First-principles data

1. HCOOH adsorbed on Ir(211) precovered with 12.8 F per nm², 1.09 nm² cell: rev-vdW-DF2 (remark: this method missed its lab check on clean surfaces) adsorption energy (negative if bound) -1.15 eV, change in adsorption energy from the clean surface (positive if weaker) -0.04 eV
2. BH3 on the (321) surface of molybdenum precovered with 3.6 N(CH3)2 species per nm², surface cell area 1.11 nm²: r2SCAN+rVV10//rev-vdW-DF2 (remark: the same calculation in rev-vdW-DF2 missed its lab check on clean surfaces) adsorption energy (negative if bound) -2.93 eV, change in adsorption energy from the clean surface (positive if weaker) 0.19 eV